{"compound": "[Ga(C4H3O6)(H2O)3] species in an aqueous medium", "system": "octahedral, singlet, ligand bound by 1 alcohol O and 2 carboxyl O, protonated at alcohol O; ligand, in any protonation state: L-tartrate", "method": "ωB97M-V/SMD//B3LYP-D4 with no outer waters", "intrinsic atomic orbital charge on Ga [e]": 1.31, "intrinsic atomic orbital charge on the L-tartrate ligand [e]": -2.00, "mean intrinsic atomic orbital charge per water ligand [e]": 0.23, "intrinsic atomic orbital charge on the most positive H [e]": 0.451}
{"compound": "aqueous species Ga(C2O4)(H2O)4⁺", "system": "octahedral, singlet, ligand bound by 2 carboxyl O; ligand, in any protonation state: oxalate", "method": "ωB97M-V/SMD//B3LYP-D4 with no outer waters", "intrinsic atomic orbital charge on Ga [e]": 1.39, "intrinsic atomic orbital charge on the oxalate ligand [e]": -1.36, "mean intrinsic atomic orbital charge per water ligand [e]": 0.24, "intrinsic atomic orbital charge on the most positive H [e]": 0.457}
{"compound": "aqueous species Ga(H2P2O7)(H2O)4⁺", "system": "octahedral, singlet, ligand bound by 2 phosphoryl O, protonated at phosphoryl O ×2; ligand, in any protonation state: pyrophosphate", "method": "ωB97M-V/SMD//B3LYP-D4 with no outer waters", "intrinsic atomic orbital charge on Ga [e]": 1.35, "intrinsic atomic orbital charge on the H2P2O7 ligand [e]": -1.26, "mean intrinsic atomic orbital charge per water ligand [e]": 0.23, "intrinsic atomic orbital charge on the most positive H [e]": 0.454}
{"compound": "aqueous species Ga(C2H4NO2)2(H2O)2⁺", "system": "octahedral, singlet, ligand bound by 2 amine N and 2 carboxyl O; ligand, in any protonation state: glycinate", "method": "ωB97M-V/SMD//B3LYP-D4 with no outer waters", "intrinsic atomic orbital charge on Ga [e]": 1.29, "mean intrinsic atomic orbital charge per glycinate ligand [e]": -0.37, "mean intrinsic atomic orbital charge per water ligand [e]": 0.22, "intrinsic atomic orbital charge on the most positive H [e]": 0.447}
{"compound": "aqueous [Ga(C7H5O2)(H2O)5]²⁺", "system": "octahedral, singlet, ligand bound by 1 carboxyl O; ligand, in any protonation state: benzoate", "method": "ωB97M-V/SMD//B3LYP-D4 with no outer waters", "intrinsic atomic orbital charge on Ga [e]": 1.40, "intrinsic atomic orbital charge on the benzoate ligand [e]": -0.52, "mean intrinsic atomic orbital charge per water ligand [e]": 0.23, "intrinsic atomic orbital charge on the most positive H [e]": 0.455}
{"compound": "aqueous [Ga(OH)2(H2O)4]⁺", "system": "octahedral, singlet", "method": "ωB97M-V/SMD//B3LYP-D4 with no outer waters", "intrinsic atomic orbital charge on Ga [e]": 1.33, "mean intrinsic atomic orbital charge per water ligand [e]": 0.20, "mean intrinsic atomic orbital charge per hydroxide ligand [e]": -0.56, "intrinsic atomic orbital charge on the most positive H [e]": 0.440}